Computed values

Compound; System; Functional; Remark; Result
Ru(0001)-(2×2) with 0.25 ML of O in hcp sites; "C atom (in C8H10O2Ru; bonded to O and Ru, and to 3 Ru of the surface; one of 2 alike) of the adsorbed product of the step Ru(dmbd)(CO)3 → Ru(dmbd)(CO)2* + CO* (dmbd = 2,3-dimethylbutadiene), surface concentration Γ = 0.99 nm⁻²"; PBEsol ΔSCF on r2SCAN+rVV10 geometries; "its lab check passed, but had no case like this; the product may have lower forms"; core-level C 1s binding energy (from the Fermi level, calibrated to one measured line) 285.55 eV
clean RuAl(110); "C atom (bonded to O and W, and to 2 Ru and Al of the surface; one of 3 alike) of intact adsorbed W(CO)6, surface concentration Γ = 1.00 nm⁻²"; PBEsol ΔSCF on r2SCAN+rVV10 geometries; "its lab check passed, but had no case like this; at best metastable, as a reacted form is lower"; core-level C 1s binding energy (from the Fermi level, calibrated to one measured line) 285.58 eV
clean (111) surface of iridium; "C atom (in C2H5; bonded to 3 H and C) of reacted ZnEt2 (split into C2H5Zn (on Ir) and C2H5 (on Ir)), surface concentration Γ = 0.98 nm⁻²"; r2SCAN ΔSCF on r2SCAN+rVV10 geometries; "its lab check passed, but had no case like this; other products may be lower"; core-level C 1s binding energy (from the Fermi level, calibrated to one measured line) 283.45 eV
gaseous bis(N,N'-diisopropylacetamidinato)magnesium (Mg(iPr-amd)2); "C atom (bonded to 2 N and C; one of 2 alike), isolated, in vacuum"; r2SCAN ΔSCF on r2SCAN+rVV10 geometries; its lab check passed, but lacked some of these elements; "core-level C 1s binding energy (from the vacuum level, calibrated to one measured line) 291.63 eV; core-level C 1s binding-energy shift (relative to C bonded to 4 H in gaseous CH4) 0.79 eV; initial-state part of the C 1s shift (relative to C bonded to 4 H in gaseous CH4) 2.26 eV; final-state (screening) part of the C 1s shift (relative to C bonded to 4 H in gaseous CH4) -1.47 eV"
bare Rh(111); C atom (bonded to H and 2 O) of intact adsorbed HCOOH, coverage 1.01 per nm²; RPBE ΔSCF on r2SCAN+rVV10 geometries; at best metastable, as a reacted form is lower; core-level C 1s binding energy (from the Fermi level, calibrated to one measured line) 287.29 eV
clean CoSi2(111) with the surface stacking sequence Si/Co/Si; "C atom (in C6H16NSi; bonded to H, N and 2 C; one of 2 alike) of reacted SiH3(NiPr2) (split into C6H16NSi (on Co and Si) and H (on Co and Si)), surface concentration Γ = 0.91 nm⁻²"; r2SCAN ΔSCF on r2SCAN+rVV10 geometries; "its lab check passed, but had no case like this; other products may be lower"; core-level C 1s binding energy (from the Fermi level, calibrated to one measured line) 285.39 eV
a-SiO2 functionalized with OH at 4.1 groups/nm²; "C atom (in C2H2; bonded to H and C, and to Si of the surface) of reacted C2H2 (inserted into a surface Si-O bond), surface concentration Γ = 0.69 nm⁻²"; HSE06 ΔSCF on r2SCAN+rVV10 geometries; "its lab check passed, but had no case like this; one small patch, and a learned potential made the glass; the surface is metastable, as it has a lower form; other products may be lower"; core-level C 1s binding energy (from the vacuum level of the adsorbate-free surface, calibrated to one measured line) 290.00 eV
bare TiN(100); "C atom (bonded to 2 H, N and C; one of 2 alike) of intact adsorbed trimethyl(pyrrolidino)silane, coverage 0.86 per nm²"; PBEsol ΔSCF on r2SCAN+rVV10 geometries; "its lab check passed, but had no case like this; the hole is probably overscreened in this small cell"; core-level C 1s binding energy (from the Fermi level, calibrated to one measured line) 286.96 eV
gaseous triisopropoxooxovanadium (VO(OiPr)3); "C atom (bonded to 3 H and C; one of 6 alike), isolated, in vacuum"; r2SCAN ΔSCF on r2SCAN+rVV10 geometries; its lab check passed, but lacked some of these elements; "core-level C 1s binding energy (from the vacuum level, calibrated to one measured line) 290.31 eV; core-level C 1s binding-energy shift (relative to C bonded to 4 H in gaseous CH4) -0.53 eV; initial-state part of the C 1s shift (relative to C bonded to 4 H in gaseous CH4) 0.30 eV; final-state (screening) part of the C 1s shift (relative to C bonded to 4 H in gaseous CH4) -0.83 eV"
clean (110) surface of molybdenum; "C atom (in C6H5S; bonded to H and 2 C, and to 2 Mo of the surface) of reacted PhSH (split into C6H5S (on Mo) and H (on Mo)), surface concentration Γ = 0.89 nm⁻²"; RPBE ΔSCF on r2SCAN+rVV10 geometries; "its lab check passed, but had no case like this; other products may be lower"; core-level C 1s binding energy (from the Fermi level, calibrated to one measured line) 284.54 eV
gaseous acetaldehyde (MeCHO); C atom (bonded to H, O and C), isolated, in vacuum; HSE06 ΔSCF on r2SCAN+rVV10 geometries; -; "core-level C 1s binding energy (from the vacuum level, calibrated to one measured line) 294.16 eV; core-level C 1s binding-energy shift (relative to C bonded to 4 H in gaseous CH4) 3.32 eV"
H/Si0.5Ge0.5(100)-(2×1) with two H per dimer, one on each atom; "C atom (in C3H7O2; bonded to 3 H and C) of reacted EtCOOH (turned into C3H7O2 (with H from the slab, on Si)), surface concentration Γ = 0.82 nm⁻²"; PBEsol ΔSCF on r2SCAN+rVV10 geometries; "one random arrangement of the alloy; other products may be lower"; core-level C 1s binding energy (from the vacuum level of the adsorbate-free surface, calibrated to one measured line) 289.77 eV
β-Si3N4(0001) slab terminated by 6.0 NH2 and 6.0 NH per square nanometer of surface; "C atom (in C6H16HfN2; bonded to 2 H, N and C; one of 2 alike) of the adsorbed product of the step N-H* + N-Hf(NEtMe)3* → (N)2Hf(NEtMe)2* + HNEtMe (earlier: Hf(NEtMe)4 binds at N-H and loses NEtMe as HNEtMe), surface concentration Γ = 0.67 nm⁻²"; r2SCAN ΔSCF on r2SCAN+rVV10 geometries; "its lab check passed, but had no case like this; the product may have lower forms"; core-level C 1s binding energy (from the vacuum level of the adsorbate-free surface, calibrated to one measured line) 289.40 eV
bare W(110); C atom (bonded to 3 H and O) of intact adsorbed SiMe3(OMe), coverage 0.88 per nm²; r2SCAN ΔSCF on r2SCAN+rVV10 geometries; its lab check passed, but had no case like this; core-level C 1s binding energy (from the Fermi level, calibrated to one measured line) 286.42 eV
clean NiSi(010) surface (indexed in Pnma with b as the shortest axis); C atom (bonded to 3 H and Zn, and to Ni of the surface) of intact adsorbed ZnMe2, surface concentration Γ = 0.89 nm⁻²; RPBE ΔSCF on r2SCAN+rVV10 geometries; "its lab check passed, but had no case like this; the thin slab distorts; the surface is metastable, as it has a lower form; at best metastable, as a reacted form is lower"; core-level C 1s binding energy (from the Fermi level, calibrated to one measured line) 283.25 eV
clean (111) surface of aluminum; "C atom (in C3H9Si; bonded to 3 H and Si; one of 3 alike) of the adsorbed product of the step SiMe3(NMe2) → SiMe3* + NMe2*, surface concentration Γ = 0.91 nm⁻²"; RPBE ΔSCF on r2SCAN+rVV10 geometries; "its lab check passed, but had no case like this; the product may have lower forms"; core-level C 1s binding energy (from the Fermi level, calibrated to one measured line) 283.94 eV
Si(100)-(2×1), with one OH and one H on each dimer, and every OH on the same side of the row; "C atom (in C2H4; bonded to 2 H and C, and to Si of the surface; one of 2 alike) of reacted C2H4 (inserted into a surface Si-Si bond), coverage 0.85 per nm²"; HSE06 ΔSCF on r2SCAN+rVV10 geometries; other products may be lower; core-level C 1s binding energy (from the vacuum level of the adsorbate-free surface, calibrated to one measured line) 288.63 eV
gaseous bis(1-dimethylamino-2-methyl-2-propoxo)germanium (Ge(dmamp)2); "C atom (bonded to 3 H and N; the higher in binding energy of 2 such; one of 2 alike), isolated, in vacuum"; HSE06 ΔSCF on r2SCAN+rVV10 geometries; -; "core-level C 1s binding energy (from the vacuum level, calibrated to one measured line) 291.15 eV; core-level C 1s binding-energy shift (relative to C bonded to 4 H in gaseous CH4) 0.31 eV"
amorphous Al2O3 with 7.2 F per nm²; "C atom (bonded to 3 H and C; C-C 1.54 Å; one of 2 alike) of intact adsorbed AlEt3, coverage 0.90 per nm²"; HSE06 ΔSCF on r2SCAN+rVV10 geometries; "its lab check passed, but had no case like this; one small patch, and a learned potential made the glass; the surface is metastable, as it has a lower form; partly dissociated, with a bond stretched by over 18%; a bond of the surface opens"; core-level C 1s binding energy (from the vacuum level of the adsorbate-free surface, calibrated to one measured line) 290.40 eV
a-HfO2 functionalized with OH at 6.7 groups/nm²; "C atom (bonded to 2 H and 2 C; 0.3 Å above the adsorbate-free surface's top heavy atom) of intact adsorbed BuSH, surface concentration Γ = 0.84 nm⁻²"; HSE06 ΔSCF on r2SCAN+rVV10 geometries; "its lab check passed, but had no case like this; one small patch, and a learned potential made the glass"; core-level C 1s binding energy (from the vacuum level of the adsorbate-free surface, calibrated to one measured line) 289.77 eV
hydroxylated monoclinic ZrO2(-111), with 4.5 bridging OH per nm²; "C atom (in C4H12NSi; bonded to 2 H, N and C; one of 2 alike) of the adsorbed product of the step O-H* + SiH2(NEt2)2 → O-SiH2(NEt2)* + HNEt2, coverage 0.75 per nm²"; r2SCAN ΔSCF on r2SCAN+rVV10 geometries; "its lab check passed, but had no case like this; the product may have lower forms"; core-level C 1s binding energy (from the vacuum level of the adsorbate-free surface, calibrated to one measured line) 290.69 eV
amorphous InGaZnO4 with 6.9 OH per nm²; "C atom (in CO2; bonded to 2 O, and to O of the surface) of reacted CO2 (turned into CHO3 (with OH from the slab, on In and Zn)), coverage 0.86 per nm²"; r2SCAN ΔSCF on r2SCAN+rVV10 geometries; "its lab check passed, but had no case like this; one small patch, and a learned potential made the glass; the surface is metastable, as it has a lower form; other products may be lower; less sure, as electrons probably drifted into a level that the hole pulls down"; core-level C 1s binding energy (from the vacuum level of the adsorbate-free surface, calibrated to one measured line) 294.87 eV
bare MgO(100); C atom (bonded to H and 2 C) of intact adsorbed acetylacetone (enol), coverage 0.71 per nm²; r2SCAN ΔSCF on r2SCAN+rVV10 geometries; "at best metastable, as a reacted form is lower; less sure, as electrons probably drifted into a level that the hole pulls down"; core-level C 1s binding energy (from the vacuum level of the adsorbate-free surface, calibrated to one measured line) 289.98 eV
clean (001) face of TiSi2 in the C54 structure; "C atom (in CH3; bonded to 3 H, and to Si of the surface) of reacted InMe3 (split into C2H6In (on Si and Ti) and CH3 (on Si)), surface concentration Γ = 0.64 nm⁻²"; PBEsol ΔSCF on r2SCAN+rVV10 geometries; "its lab check passed, but had no case like this; the thin slab distorts; the surface is metastable, as it has a lower form; other products may be lower"; core-level C 1s binding energy (from the Fermi level, calibrated to one measured line) 284.18 eV
clean AlN(10-10); "C atom (in C6H18HfN3; bonded to 3 H and N; C-N 1.46 Å) of the adsorbed product of the step Hf(NMe2)4 → Hf(NMe2)3* + NMe2*, surface concentration Γ = 1.08 nm⁻²"; PBEsol ΔSCF on r2SCAN+rVV10 geometries; "its lab check passed, but had no case like this; the product may have lower forms"; core-level C 1s binding energy (from the vacuum level of the adsorbate-free surface, calibrated to one measured line) 290.29 eV
uncovered, distorted (100) face of TaN in its cubic phase; "C atom (bonded to O and Mo, and to 2 Ta of the surface; one of 2 alike) of intact adsorbed Mo(CO)6, surface concentration Γ = 0.65 nm⁻²"; RPBE ΔSCF on r2SCAN+rVV10 geometries; "its lab check passed, but had no case like this; the thin slab distorts; the surface is metastable, as it has a lower form; the slab is probably too thin, so it may be 0.4 eV off"; core-level C 1s binding energy (from the Fermi level, calibrated to one measured line) 284.36 eV
clean (0001) surface of cobalt; "C atom (in C3H7ClSi; bonded to 3 H and C) of reacted Si(nPr)Cl3 (split into C3H7ClSi (on Co) and 2 × Cl (on Co)), surface concentration Γ = 1.19 nm⁻²"; RPBE ΔSCF on r2SCAN+rVV10 geometries; "its lab check passed, but had no case like this; other products may be lower; the hole is probably overscreened in this small cell; a charge-transfer final state, so the main line may lie higher"; core-level C 1s binding energy (from the Fermi level, calibrated to one measured line) 285.28 eV
gaseous 3-hexyne; "C atom (bonded to 2 C; one of 2 alike), isolated, in vacuum"; RPBE ΔSCF on r2SCAN+rVV10 geometries; -; "core-level C 1s binding energy (from the vacuum level, calibrated to one measured line) 289.70 eV; core-level C 1s binding-energy shift (relative to C bonded to 4 H in gaseous CH4) -1.14 eV"
gaseous 1-dimethylamino-2-propanol (Hdmap); C atom (bonded to 2 H, N and C), isolated molecule; RPBE ΔSCF on r2SCAN+rVV10 geometries; -; "core-level C 1s binding energy (from the vacuum level, calibrated to one measured line) 291.16 eV; core-level C 1s binding-energy shift (relative to C bonded to 4 H in gaseous CH4) 0.32 eV"